Simulation summary

At the HSE level, Mg<sub>3</sub>V<sub>2</sub>O<sub>8</sub> (magnesium orthovanadate) (space group R-3m) shows a G<sub>VRH</sub> of 70.10 GPa, a VRH Young's modulus of 176.8 GPa, a C<sub>11</sub> of 206.6 GPa, a C<sub>12</sub> of 67.39 GPa, a C<sub>13</sub> of 81.72 GPa and a C<sub>33</sub> of 242.9 GPa.

At the r²SCAN level, HoOH (space group F-43m) shows a G<sub>VRH</sub> of 79.14 GPa, a VRH Young's modulus of 198.9 GPa, a C<sub>11</sub> of 250.8 GPa and a C<sub>12</sub> of 79.12 GPa.

At the MACE-MPA-0 (machine-learned potential) level, MnNi<sub>5</sub> (space group Cmmm) shows a G<sub>VRH</sub> of 91.12 GPa, a VRH Young's modulus of 234.6 GPa, a polycrystalline Poisson's ratio ν (Hill average) of 0.287, a polycrystalline longitudinal elastic wave velocity v<sub>l</sub> of 5.969 km/s, an aggregate shear-wave velocity V<sub>S</sub> of 3.262 km/s and a Debye temperature from elastic constants of 483.2 K.

According to GGA-PBEsol, MgZnGa2Al2O8 (space group Imm2) has a G<sub>VRH</sub> of 90.66 GPa, a VRH Young's modulus of 234.5 GPa, a maximum phonon frequency at Γ (simulation cell) of 712.7 cm-1, an energy of mixing ΔE<sub>mix</sub> (reference states: ZnGaAlO<sub>4</sub> and MgGaAlO<sub>4</sub>, both in space group Imma) of -1.787 meV atom⁻¹, a polycrystalline Poisson's ratio ν (Hill average) of 0.293 and a polycrystalline longitudinal elastic wave velocity v<sub>l</sub> of 7.962 km/s.

According to PET-OMAD-S (machine-learned potential), Pd<sub>8</sub>Zn<sub>3</sub>P<sub>2</sub> (space group Cmmm) (remark: doubtful: it relaxed to a cell whose proportions differ from the given one's by over 8%) has a G<sub>VRH</sub> of 43.91 GPa, a VRH Young's modulus of 120.4 GPa, a polycrystalline Poisson's ratio ν (Hill average) of 0.371, a polycrystalline longitudinal elastic wave velocity v<sub>l</sub> of 4.726 km/s, an aggregate shear-wave velocity V<sub>S</sub> of 2.142 km/s and a Debye temperature from elastic constants of 292.8 K.

At the SevenNet-0 (machine-learned potential) level, Mg2Cd4SSe5 (space group P1) shows a G<sub>VRH</sub> of 14.82 GPa, a VRH Young's modulus of 40.08 GPa, a maximum phonon frequency at Γ (simulation cell) of 300.1 cm-1, an energy of mixing ΔE<sub>mix</sub> (reference states: Cd<sub>6</sub>SSe<sub>5</sub> and Mg<sub>6</sub>SSe<sub>5</sub>, both in space group P31m) of 1.714 meV atom⁻¹, a polycrystalline Poisson's ratio ν (Hill average) of 0.353 and a polycrystalline longitudinal elastic wave velocity v<sub>l</sub> of 3.792 km/s.

According to SevenNet-l3i5 (machine-learned potential), PdAuCu<sub>3</sub> (space group C2/c) has a G<sub>VRH</sub> of 40.02 GPa, a VRH Young's modulus of 110.4 GPa, a polycrystalline Poisson's ratio ν (Hill average) of 0.379, a polycrystalline longitudinal elastic wave velocity v<sub>l</sub> of 4.160 km/s, an aggregate shear-wave velocity V<sub>S</sub> of 1.835 km/s and a Debye temperature from elastic constants of 257.1 K.

At the PET-MAD-S 1.6 (machine-learned potential) level, Ta<sub>8</sub>Pt (space group Fmmm) shows a G<sub>VRH</sub> of 59.47 GPa, a VRH Young's modulus of 159.3 GPa, a polycrystalline Poisson's ratio ν (Hill average) of 0.340, a polycrystalline longitudinal elastic wave velocity v<sub>l</sub> of 3.772 km/s, an aggregate shear-wave velocity V<sub>S</sub> of 1.859 km/s and a Debye temperature from elastic constants of 238.8 K.

At the r²SCAN level, Pb<sub>3</sub>ZnSTe<sub>3</sub> (space group Amm2) shows a G<sub>VRH</sub> of 14.68 GPa, a VRH Young's modulus of 38.22 GPa, a polycrystalline Poisson's ratio ν (Hill average) of 0.301, a polycrystalline longitudinal elastic wave velocity v<sub>l</sub> of 2.702 km/s, an aggregate shear-wave velocity V<sub>S</sub> of 1.441 km/s and a Debye temperature from elastic constants of 150.4 K.

At the EAM (force field) level, Ni<sub>3</sub>Co (space group P6<sub>3</sub>/mmc) shows a G<sub>VRH</sub> of 72.28 GPa, a VRH Young's modulus of 189.4 GPa, a C<sub>11</sub> of 295.6 GPa, a C<sub>12</sub> of 144.3 GPa, a C<sub>13</sub> of 88.20 GPa and a C<sub>33</sub> of 272.7 GPa.

According to PET-OMat-S (machine-learned potential), HfZrTiNi (space group I4/mmm) has a G<sub>VRH</sub> of 38.69 GPa, a VRH Young's modulus of 104.4 GPa, a maximum phonon frequency at Γ (simulation cell) of 237.4 cm-1, an energy of mixing ΔE<sub>mix</sub> (reference states: Hf<sub>2</sub>TiNi and Zr<sub>2</sub>TiNi, both in space group P4/mmm) of -0.580 meV atom⁻¹, a polycrystalline Poisson's ratio ν (Hill average) of 0.350 and a polycrystalline longitudinal elastic wave velocity v<sub>l</sub> of 4.388 km/s.

At the PET-OMAD-S (machine-learned potential) level, Ru3Ga (space group P63/mmc) (remark: doubtful: the cell is unstable against strain in DFT) shows a G<sub>VRH</sub> of 80.77 GPa, a VRH Young's modulus of 220.7 GPa, a C<sub>11</sub> of 380.5 GPa, a C<sub>12</sub> of 234.5 GPa, a C<sub>13</sub> of 205.4 GPa and a C<sub>33</sub> of 416.9 GPa.

At the PET-OMAD-S (machine-learned potential) level, V<sub>3</sub>SbRh<sub>12</sub> (space group Im-3m) shows a G<sub>VRH</sub> of 142.2 GPa, a VRH Young's modulus of 358.2 GPa, a maximum phonon frequency at Γ (simulation cell) of 252.0 cm-1, an energy of mixing ΔE<sub>mix</sub> (reference states: VRh<sub>3</sub> and SbRh<sub>3</sub>, both in space group Pm-3m) of -3.072 meV atom⁻¹, a polycrystalline Poisson's ratio ν (Hill average) of 0.259 and a polycrystalline longitudinal elastic wave velocity v<sub>l</sub> of 6.169 km/s.

At the SevenNet-l3i5 (machine-learned potential) level, Ca<sub>2</sub>Rh<sub>2</sub>Fe<sub>2</sub>As<sub>3</sub>P (space group C2) shows a G<sub>VRH</sub> of 36.30 GPa, a VRH Young's modulus of 94.84 GPa, a maximum phonon frequency at Γ (simulation cell) of 387.2 cm-1, an energy of mixing ΔE<sub>mix</sub> (reference states: CaRhFeP<sub>2</sub> and CaRhFeAs<sub>2</sub>, both in space group I-4m2) of -8.539 meV atom⁻¹, a polycrystalline Poisson's ratio ν (Hill average) of 0.306 and a polycrystalline longitudinal elastic wave velocity v<sub>l</sub> of 4.468 km/s.

According to PET-OMAD-S (machine-learned potential), CaMg<sub>5</sub>Y<sub>4</sub> (space group P4/mmm) has a G<sub>VRH</sub> of 19.68 GPa, a VRH Young's modulus of 50.14 GPa, a C<sub>11</sub> of 47.17 GPa, a C<sub>12</sub> of 31.97 GPa, a C<sub>13</sub> of 31.75 GPa and a C<sub>33</sub> of 47.20 GPa.

At the MACE-MPA-0 (machine-learned potential) level, Sr2RhGa (space group R3m) shows a G<sub>VRH</sub> of 9.79 GPa, a VRH Young's modulus of 25.92 GPa, a C<sub>11</sub> of 50.16 GPa, a C<sub>12</sub> of 28.58 GPa, a C<sub>13</sub> of 10.97 GPa and a C<sub>33</sub> of 31.78 GPa.

At the PET-OMat-S (machine-learned potential) level, Pt<sub>2</sub>AgB (space group P2<sub>1</sub>/m) shows a G<sub>VRH</sub> of 40.79 GPa, a VRH Young's modulus of 112.9 GPa, a polycrystalline Poisson's ratio ν (Hill average) of 0.384, a polycrystalline longitudinal elastic wave velocity v<sub>l</sub> of 3.806 km/s, an aggregate shear-wave velocity V<sub>S</sub> of 1.652 km/s and a Debye temperature from elastic constants of 229.8 K.

At the PET-OMat-S (machine-learned potential) level, Sc<sub>4</sub>P<sub>3</sub>Te (space group P6<sub>3</sub>/mmc) shows a G<sub>VRH</sub> of 55.60 GPa, a VRH Young's modulus of 137.2 GPa, a C<sub>11</sub> of 153.0 GPa, a C<sub>12</sub> of 47.24 GPa, a C<sub>13</sub> of 57.88 GPa and a C<sub>33</sub> of 140.3 GPa.

According to EAM (force field), Ti2PtAgAl2 (space group #187) has a G<sub>VRH</sub> of 25.24 GPa, a VRH Young's modulus of 69.70 GPa, a C<sub>11</sub> of 151.4 GPa, a C<sub>12</sub> of 90.69 GPa, a C<sub>13</sub> of 55.19 GPa and a C<sub>33</sub> of 172.0 GPa.

At the SevenNet-0 (machine-learned potential) level, Y<sub>2</sub>IrIn (space group P4/mmm) (remark: doubtful: it relaxed to a cell whose proportions differ from the given one's by over 8%) shows a G<sub>VRH</sub> of 20.65 GPa, a VRH Young's modulus of 55.06 GPa, a C<sub>11</sub> of 84.22 GPa, a C<sub>12</sub> of 41.70 GPa, a C<sub>13</sub> of 43.00 GPa and a C<sub>33</sub> of 71.96 GPa.

According to HSE, AlB<sub>2</sub>As<sub>2</sub>Sb (space group P3m1) has a G<sub>VRH</sub> of 74.13 GPa, a VRH Young's modulus of 178.1 GPa, a C<sub>11</sub> of 201.6 GPa, a C<sub>12</sub> of 43.87 GPa, a C<sub>13</sub> of 40.56 GPa and a C<sub>33</sub> of 242.5 GPa.

According to PET-MAD-S 1.6 (machine-learned potential), Ti<sub>3</sub>MoPt (space group Cmcm) has a G<sub>VRH</sub> of 68.62 GPa, a VRH Young's modulus of 178.9 GPa, a polycrystalline Poisson's ratio ν (Hill average) of 0.303, a polycrystalline longitudinal elastic wave velocity v<sub>l</sub> of 5.160 km/s, an aggregate shear-wave velocity V<sub>S</sub> of 2.742 km/s and a Debye temperature from elastic constants of 363.4 K.

According to PET-OMat-S (machine-learned potential), Ru<sub>4</sub>Al<sub>5</sub>Ge (space group Cmmm) has a G<sub>VRH</sub> of 86.28 GPa, a VRH Young's modulus of 222.7 GPa, a maximum phonon frequency at Γ (simulation cell) of 394.7 cm-1, an energy of mixing ΔE<sub>mix</sub> (reference states: Ru<sub>2</sub>Al<sub>3</sub> and Ru<sub>2</sub>Ge<sub>3</sub>, both in space group I4/mmm) of -30.69 meV atom⁻¹, a polycrystalline Poisson's ratio ν (Hill average) of 0.290 and a polycrystalline longitudinal elastic wave velocity v<sub>l</sub> of 6.312 km/s.

At the Stillinger-Weber (force field) level, HgZn4SeTe4 (space group Cm) shows a G<sub>VRH</sub> of 21.82 GPa, a VRH Young's modulus of 58.05 GPa, a polycrystalline Poisson's ratio ν (Hill average) of 0.331, a polycrystalline longitudinal elastic wave velocity v<sub>l</sub> of 3.726 km/s, an aggregate shear-wave velocity V<sub>S</sub> of 1.875 km/s and a Debye temperature from elastic constants of 205.8 K.